Calculated properties

RPBE//rev-vdW-DF2 run on Ni(dmap)2 adsorbed on Ni/Si-terminated NiSi(111) precovered with 13.0 Si per nm², 1.54 nm² cell, dmap: 1-dimethylamino-2-propoxide (remark: the same calculation in rev-vdW-DF2 missed its lab check on clean surfaces; an adsorbed state may be short-lived; the search may have missed a lower arrangement of the layer; the clean surface was searched harder than the layer; it binds differently on the clean surface) finished: change in E_ads with respect to the pristine surface (positive = less strongly bound) = 2.47 eV
TASK run on Ga_As centre near the interface of HfO2-capped GaAs(110), site 1.1 Å inside GaAs from interface 1, where the upper (110) face of GaAs meets HfO2, with 3 Ga and 1 Hf nearest neighbours (remark: one site in one model; the same calculation in HSE06 missed its lab check) finished: effective Hubbard correlation energy U of the defect at charge +1 = 0.13 eV
PBEsol ΔSCF on r²SCAN geometries run on 4H-carborundum, S incorporated on the C sublattice next to vanadium incorporated on the Si sublattice, 4H polytype, charge +3, on the C site with 4 Si at 1.89 Å and the Si site with 4 C at 1.88 to 1.89 Å, atom: C with 3 Si at 1.89 to 1.92 Å and 1 V at 1.90 Å, 1.9 Å from the defect (remark: such values missed their lab check) finished: ΔEB(C 1s) relative to the same site in the perfect lattice = 1.14 eV, C 1s XPS chemical shift vs. the mean of all carbon sites in the defect-free crystal = 1.12 eV
rev-vdW-DF2 run on adsorbate-free ZrN(100), ordered monolayer of the phosphonic acid C4H11O3P (R-PO(OH)2 → RPO3H* + ½ H2, R = butyl), molecules packed at 4.77 per nm², 1 to a cell (remark: not checked against measurements) finished: grafting energy per molecule from the vapour onto the ungrafted surface (favourable when negative) = -4.12 eV, SAM formation energy per area vs the unfunctionalized surface and gas-phase precursor (favorable when negative) = -19.7 eV/nm², work function of the unfunctionalized surface = 2.73 eV
r²SCAN run on amorphous In-Ga-Zn-O (In:Ga:Zn = 5:1:6), O atom (neighbours Zn at 1.91 Å (which has 4 O), Zn at 1.93 Å (4 O), In at 2.11 Å (4 O); 2.7 Å from the defect) at interstitial H (charge -1; as H on metal; nearest metals Zn at 1.7 Å, In at 1.9 Å, Zn at 2.2 Å, Zn at 3.3 Å and In at 3.5 Å) (remark: not checked against measurements; a learned potential made the glass; usually not the lowest form at this charge; without the cell's charged background, about 0.2 eV higher per unit of positive charge; with the core hole its sign may differ) finished: initial-state contribution to the O 1s binding energy shift from the average over O atoms in the defect-free film = -0.30 eV, initial-state contribution to the O 1s binding energy shift, referenced to the same atom with no defect present = -1.09 eV
ωB97X-D3(BJ) run on gas-phase protolysis Pt(acac)2 + CH3CH(CH3)OH → Pt(CH3CH(CH3)O)(acac) + Hacac, Hacac: acetylacetone (enol), acac: acetylacetonate finished: new H–O bond length in the second product = 1.01 Å, H–O Mayer bond order in the second product (new bond) = 0.86
r²SCAN+rVV10 run on hydroxylated wurtzite ZnO(10-10), with 3.0 terminal OH, 3.0 bridging OH and 3.0 H2O per nm², reaction O-H* + SiH3(NiPr2) → O-SiH3* + HNiPr2 (first ligand exchange), 1.34 nm² cell (remark: this method missed its lab check on barriers; a higher saddle may lie on the way; a lower path may exist; the saddle covers only a later part of the step; the saddle may be that of another motion) finished: ΔE‡ (from an intermediate) = 0.24 eV, ETS relative to separated reactants = -0.57 eV
PBE0-D3(BJ)//ωB97X-D3(BJ) run on reactant complex of the gas-phase protolysis MoO2(acac)2 + HN(CH3)2 → MoO2(N(CH3)2)(acac) + Hacac, singlet; Hacac: acetylacetone (enol), acac: acetylacetonate (remark: not checked against measurements) finished: enthalpy change from the free reactants at 298 K = -30.8 kJ mol⁻¹
LAK on r²SCAN geometries run on amorphous In-Zn oxide (In:Zn = 1:2), Zn atom (bonded to 4 O; 3.26 Å from the defect) at interstitial H (charge -1; as H on metal; nearest metals Zn at 1.8 Å, In at 2.0 Å, Zn at 2.8 Å, Zn at 3.0 Å and In at 3.0 Å) (remark: such values missed their lab check; a learned potential made the glass; usually not the lowest form at this charge) finished: QCC C_Q for Zn-67 = 23.4 MHz
HSE06 on r²SCAN+rVV10 geometries run on rock salt AlN with Be on 16.7% of the cation sites and Zr on 16.7% of the cation sites, stress-free, one quasi-random Al32Be8Zr8N48 cell (remark: not checked against measurements) finished: E_VBM − E_VBM(wurtzite), aligned at the anions = 0.18 eV, CBM relative to wurtzite CBM (aligned at the anions) = -0.28 eV
ωB97M-V//ωB97X-D3(BJ) run on gas-phase dissociative electron attachment e⁻ + La(NMe2)2(OH) → La(NMe2)2 + OH⁻ (remark: not checked against measurements) finished: minimum energy thermochemically required for the reaction at 0 K = 3.57 eV
LAK on r²SCAN geometries run on a-In-Zn-O (cation ratio In:Zn = 2:1), In atom (bonded to 5 O; 3.79 Å from the defect) at interstitial H (charge -1; as a hydroxyl; nearest metals Zn at 2.5 Å, In at 2.5 Å, Zn at 2.5 Å, In at 2.9 Å and Zn at 3.1 Å) (remark: such values missed their lab check, which had only other elements; a learned potential made the glass; it may ionize in a larger cell; metals trap two of the electrons, and in HSE06 such forms are almost never as stable as charge +1) finished: ¹¹⁵In quadrupolar coupling constant C_Q = 294 MHz
optB88-vdW//rev-vdW-DF2 run on the reaction W(cyclo[CCHCHCHCHCH])* → W* + cyclo[CCHCHCHCHCH]* on Si-terminated tetragonal WSi2(112) precovered with 14.5 Si per nm², 1.24 nm² cell (remark: the same calculation in rev-vdW-DF2 missed its lab check on clean surfaces' barriers; an adsorbed state may be short-lived; the surface itself rearranges; the layer rearranges into a lower form than its reference; the search may have missed a lower arrangement of the layer) finished: reverse reaction barrier with respect to separately adsorbed products = 0.91 eV
HISS run on O interstitial near the Al2O3/Al0.25Ga0.75N(0001) interface, 5.9 Å into the Al0.25Ga0.75N from interface 1, the Ga face, (0001), of Al0.25Ga0.75N against Al2O3, bonded to 1 Al + 3 Ga at charge +2, bonded to 1 Al + 2 Ga at charge -2 (remark: one site in one model; includes a wider rearrangement of the stack; the defect moves or rebonds away from this site; the same calculation in HSE06 missed its lab check) finished: effective Hubbard correlation energy U of the defect at charge +1 = 0.04 eV, effective Hubbard correlation energy U of the defect at charge 0 = 2.01 eV
r²SCAN run on Mg substituting for Mo in amorphous Mo2C, sample mean, one value per site (remark: not checked against measurements; a learned potential made the glass) finished: site-substitution energy against elemental bulk Mg and Mo = 0.66 eV
r²SCAN+rVV10 run on tin-doped o-Hf0.5Zr0.5O2 (Pbcn), dopant content 6.25% of cation sites, coherent with the (111) plane of the polar phase at +2% biaxial strain, in its own most stable orientation, one SQS supercell (Hf15Zr15Sn2O64) finished: cell volume normalized per cation site = 35.99 Å³, half the trace of the in-plane stress tensor (tensile positive) = 2.1 GPa
HSE run on near-interface O interstitial in the o-Hf0.5Zr0.5O2(100)/a-SiO2 stack, 5.6 Å into the orthorhombic Hf0.5Zr0.5O2 from interface 2, bonded to 2 Hf + 1 O at charge 0, bonded to 2 Hf + 1 Zr at charge -2 (remark: one site in one model; this method missed its lab check) finished: thermodynamic transition level (0/-2) with respect to the valence band maximum of orthorhombic Hf0.5Zr0.5O2 = 2.32 eV, adiabatic (0/-2) trap level below the orthorhombic Hf0.5Zr0.5O2 conduction band = 3.25 eV, (0/-2) charge transition level above the VBM of amorphous SiO2 = 2.69 eV, trap level (0/-2) below EC of a-SiO2 = 4.78 eV
rev-vdW-DF2 run on bare MgO(100), ordered monolayer of the thiol C10H5F17S (R-SH → RS* + H*, R = 1H,1H,2H,2H-perfluorodecyl, H* on a surface anion), 3.79 molecules per nm², 2 per cell (remark: not checked against measurements; protons moved, so the layer isn't quite the equation's product) finished: grafting energy per molecule from the vapour onto the ungrafted surface (favourable when negative) = -1.23 eV, SAM formation energy per area vs the unfunctionalized surface and gas-phase precursor (favorable when negative) = -4.6 eV/nm²
HSE06 on r²SCAN geometries run on GaAs in F-43m, Sn on Ga's site at the As core of the perfect 60° dislocation, Burgers vector 1/2⟨110⟩, line along ⟨110⟩, glide plane (111), core structure: glide set, with a 5/7 ring and a single period, one defect per 16.0 Å of line (remark: the same calculation in r2SCAN missed its lab check in Si; includes the potential of a charged line, which depends on the cell) finished: dislocation binding energy of the defect with charge +1, positive if attractive = 0.25 eV
r²SCAN+rVV10 run on single Nb adatom supported on a WSe2 monolayer sheet (remark: this method missed its lab check on metal adatoms; the adatom is metastable, as it's lower once it enters or rearranges the surface; the program warned about an electronic state) finished: Ead, free-atom reference (negative for exothermic adsorption) = -1.684 eV
r²SCAN+rVV10 run on graphene (free-standing) with a six-atom, single-ring hole whose 6 rim atoms each bear one H, plus one Br atom, where it comes down on the surface finished: distance from the midplane of the sheet = 2.03 Å, Bader effective charge of Br = -0.64 e, magnetic moment on Br within the projector augmented-wave sphere = 0.00 μ_B, distance d(Br–H) from the guest Br to the sheet's closest H = 2.69 Å, greatest distance by which a membrane atom is displaced = 0.04 Å, total magnetic moment = 0.00 μ_B
r²SCAN molecular dynamics run on amorphous HfO2 surface with 6.7 nm⁻² OH, modified by OH→Cl replacement at 1.7 nm⁻², recoil ejection of HfCl from the surface, single trajectory, E_recoil = 13.71 eV, HfCl with its bridging ligands kicked collectively along the outward normal, 6 Hf–O + 1 Cl–Hf bonds to the surface, Hf depth 3.57 Å below the top atom, cell area 1.19 nm², 0 K, leaving fragment = kicked atoms + ligands still attached − any lost (remark: may be off, as the trajectory didn't conserve energy well; a learned potential made the glass) finished: perpendicular kinetic energy of the ejecting fragment, t = 190.18 fs = 1.44 eV, perpendicular kinetic energy of the ejecting fragment, t = 238.18 fs = 0.98 eV, perpendicular kinetic energy of the ejecting fragment, t = 293.65 fs = 0.70 eV, perpendicular kinetic energy of the ejecting fragment, t = 350.63 fs = 0.82 eV, perpendicular kinetic energy of the ejecting fragment, t = 409.58 fs = 0.75 eV
r²SCAN ΔSCF on r²SCAN+rVV10 geometries run on O-covered Ir(111) (0.25 ML, fcc sites, 2×2), C atom (bonded to 2 H and 2 C) of intact adsorbed CpH, coverage = 0.98/nm2 (remark: its lab check passed, but had no case like this; a bond of the surface opens) finished: EB(C 1s) (EF = 0, calibrated to one experimental line) = 284.12 eV
HSE06 on r²SCAN geometries run on a-Ga-Zn-O (cation ratio Ga:Zn = 1:1), Ga atom (with a share of the trapped electrons; neighbours O at 1.85, 1.92 and 1.94 Å; nearest metal Zn at 2.43 Å; 1.47 Å from the defect) at an O vacancy with one H 2.8 Å away (charge -1; as H on metal; the missing O was bonded to 2 Ga and 1 Zn; the metals nearest to the vacant site are Ga at 1.5 Å, Zn at 1.9 Å, Ga at 2.1 Å, Zn at 3.3 Å and Ga at 3.4 Å) (remark: such values missed their lab check; a learned potential made the glass; metals trap two of the electrons) finished: ⁷¹Ga quadrupole coupling C_Q (eQV_zz/h) = 23.4 MHz, asymmetry ηQ of the quadrupole coupling tensor = 0.77
r²SCAN run on a-Ga-Zn-O (cation ratio Ga:Zn = 5:1), O atom (bonded to 3 Ga; 3.20 Å from the defect) at an O vacancy (charge +2; the missing O was bonded to 3 Ga; nearest metals Ga at 1.6 Å, Ga at 2.2 Å, Ga at 2.6 Å, Ga at 3.3 Å and Ga at 3.4 Å) (remark: such values missed their lab check; a learned potential made the glass; includes a lasting rearrangement of the glass) finished: C_Q (e²qQ/h) of ¹⁷O = 4.44 MHz, asymmetry ηQ of the quadrupole coupling tensor = 0.44
PBEsol ΔSCF on r²SCAN geometries run on zinc-blende InP in F-43m, Be on In's site next to a vacancy of P, charge +2, atom: In with 3 P at 2.49 to 2.50 Å, 3.1 Å from the defect (remark: such values missed their lab check, which had only other elements; one k-point can split like atoms by about 0.3 eV) finished: In 3d binding energy shift with respect to the pristine bulk = 0.93 eV
ωB97M-V/SMD//B3LYP-D4 run on Sn-N scission by OH⁻ at an oxidized Sn nitride surface (aqueous, cluster model Sn(OH)3-NHSn(OH)3), hydrolysis in 1 M etchant with 3 extra explicit solvent waters (remark: this method missed its lab check; the metal has fewer neighbors than in many solids, so may react far more easily than its film; the metal may hold too few waters; ωB97M-V's barriers on metals are below measured ones; forms with a further bridge, which can be much lower, were left out) finished: gas-phase electronic energy term in the Gibbs free energy barrier ΔG‡ at 25 °C = 44.2 kJ mol⁻¹, implicit solvation contribution to the free energy barrier at 25 °C = 20.3 kJ mol⁻¹, ZPE contribution to ΔG‡ at 25 °C = -2.1 kJ mol⁻¹, thermal correction to ΔH‡ at 25 °C (ZPE not included) = -1.3 kJ mol⁻¹, −TΔS contribution to ΔG‡ at 25 °C = 2.0 kJ mol⁻¹
PBEsol on r²SCAN geometries run on vanadium(III) nitride in #187, point defect Cd_N, element-rich limits at μi = μi(pure element) or where a vacancy formation energy reaches zero, other compounds neglected (remark: not checked against measurements; a structure wasn't relaxed in its final electronic state) finished: defect formation energy of dissolved Cd, V-rich chemical potentials, bulk Cd reference = 10.50 eV, defect formation energy of dissolved Cd, N-rich chemical potentials, bulk Cd reference = 13.26 eV
r²SCAN run on AlGa3P4 in #215, point defect B_i, chemically ordered alloy (remark: the spin is unsure; a lower state may be missing) finished: unpaired-electron count n_unp at a net charge of +3 = 0.0, unpaired-electron count n_unp at a net charge of +1 = 0.0, unpaired-electron count n_unp at a net charge of 0 = 1, unpaired-electron count n_unp at a net charge of -1 = 0.0, B local moment for q = 0 (PAW sphere) = 0.26 μ_B
LC-ωPBE-D3(BJ)/SMD//B3LYP-D4 run on breaking of the silicon–silicon bond in SiH3-SiH3 (a molecular model of silicon) by the OH⁻ ion in water, no added explicit water, 1 mol L⁻¹ etchant, associative reaction path (remark: this method missed its lab check; the vibrations don't confirm a saddle; with so few waters the barrier may be far off) finished: Δ‡G at 25 °C (greatest increase from the reactants or any preceding local minimum) = 33.1 kJ mol⁻¹, log10 of the per-bond transition state theory rate in s⁻¹ at 25 °C in 1 M etchant = 7.0
rev-vdW-DF2 run on CH3CH2CH2* → CH3CH2CH* + H* on the Si-terminated Mo5Si3(110) surface (remark: not checked against measurements) finished: energy of reaction with all species adsorbed separately = -0.09 eV
r²SCAN+rVV10 run on unsupported (011) nanosheet comprising 12 cationic layers of orthorhombic Pca21-Hf0.5Zr0.5O2, spontaneous polarization along c, Hf/Zr/Hf/Zr plane sequence, 3 H2O/37 Å² adsorbed on each face, 1 H⁺/37 Å² shifted from the + face to the − face (remark: not checked against measurements; some molecules are loosely bound and turn easily; sensitive to the arrangement of H; the k-mesh can miss a band edge) finished: EA of the positively polarized surface = 1.52 eV